DFT results

monoclinic Hg3ZnMg2O6 (space group #12)
functional: r2SCAN
minimum optical phonon frequency ω_min at the Γ point (imaginary modes negative): 82.40 cm⁻¹

rhombohedral RhKBr6 (space group #148)
functional: PBEsol
minimum optical phonon frequency ω_min at the Γ point (imaginary modes negative): 55.38 cm⁻¹

InAl2AsSb2 (space group Cm)
functional: PET-OMat-S (machine-learned potential)
minimum optical phonon frequency ω_min at the Γ point (imaginary modes negative): 51.17 cm⁻¹

Li2USe3 (space group C2/m)
functional: SevenNet-0 (machine-learned potential)
minimum optical phonon frequency ω_min at the Γ point (imaginary modes negative): 56.64 cm⁻¹

triclinic C18H10Te4 (space group #2)
functional: SevenNet-0+D3(BJ) (machine-learned potential)
minimum optical phonon frequency ω_min at the Γ point (imaginary modes negative): 31.45 cm⁻¹

tetragonal Cd2Zn4NiTi (space group #123)
functional: MACE-MPA-0 (machine-learned potential)
remark: doubtful: it relaxed to a cell whose proportions differ from the given one's by over 8%
minimum optical phonon frequency ω_min at the Γ point (imaginary modes negative): 81.75 cm⁻¹

SrCa5Te6 (space group C2/m)
functional: PET-MAD-S 1.6 (machine-learned potential)
minimum optical phonon frequency ω_min at the Γ point (imaginary modes negative): 68.85 cm⁻¹

orthorhombic ordered Ge0.6Sn0.4Se0.2Te0.8 (space group #44)
functional: PET-MAD-S 1.6 (machine-learned potential)
minimum optical phonon frequency ω_min at the Γ point (imaginary modes negative): -111.3 cm⁻¹

monoclinic C2H2N6O4 (space group #14), under an applied pressure of 3 GPa
functional: rVV10
minimum optical phonon frequency ω_min at the Γ point (imaginary modes negative): 47.71 cm⁻¹

monoclinic ordered Bi2S0.5Te2.5 (space group #8)
functional: MACE-MPA-0+D3(BJ) (machine-learned potential)
minimum optical phonon frequency ω_min at the Γ point (imaginary modes negative): 36.11 cm⁻¹

LiAgGeN2 (space group P-4m2)
functional: PBEsol
minimum optical phonon frequency ω_min at the Γ point (imaginary modes negative): 14.49 cm⁻¹

rhombohedral GaZr2B (space group #166)
functional: HSE06
minimum optical phonon frequency ω_min at the Γ point (imaginary modes negative): 137.4 cm⁻¹

VCo5Al2 (space group R-3m)
functional: MACE-MPA-0 (machine-learned potential)
minimum optical phonon frequency ω_min at the Γ point (imaginary modes negative): 115.4 cm⁻¹

monoclinic NiFe7 (space group #10)
functional: PBEsol
minimum optical phonon frequency ω_min at the Γ point (imaginary modes negative): 93.69 cm⁻¹

tetragonal LaKI4 (space group #123)
functional: LDA+SOC
minimum optical phonon frequency ω_min at the Γ point (imaginary modes negative): 32.68 cm⁻¹

orthorhombic MnMgO3 (space group #63)
functional: SevenNet-0 (machine-learned potential)
remark: not the ground state
minimum optical phonon frequency ω_min at the Γ point (imaginary modes negative): -75.32 cm⁻¹

monoclinic C38H22 (space group #14), under an applied pressure of 1 GPa
functional: rVV10
minimum optical phonon frequency ω_min at the Γ point (imaginary modes negative): 35.77 cm⁻¹

TiMn2Ga (space group P4/mmm)
functional: MACE-MPA-0 (machine-learned potential)
minimum optical phonon frequency ω_min at the Γ point (imaginary modes negative): 154.8 cm⁻¹

cubic Al2U (space group #227)
functional: PET-OMat-S (machine-learned potential)
minimum optical phonon frequency ω_min at the Γ point (imaginary modes negative): 56.44 cm⁻¹

orthorhombic C18Br6 (space group #43)
functional: rVV10
minimum optical phonon frequency ω_min at the Γ point (imaginary modes negative): 14.07 cm⁻¹

hexagonal AuMgP (space group #194)
functional: MACE-MPA-0 (machine-learned potential)
minimum optical phonon frequency ω_min at the Γ point (imaginary modes negative): -60.41 cm⁻¹

monoclinic AgLi5O4 (space group #12)
functional: SevenNet-l3i5 (machine-learned potential)
minimum optical phonon frequency ω_min at the Γ point (imaginary modes negative): 175.0 cm⁻¹

Tl2Sc2Bi2S (space group I4/mmm)
functional: rVV10
minimum optical phonon frequency ω_min at the Γ point (imaginary modes negative): 27.14 cm⁻¹

monoclinic ordered LaCdSi0.25Ge0.75 (space group #5)
functional: r2SCAN
minimum optical phonon frequency ω_min at the Γ point (imaginary modes negative): 31.46 cm⁻¹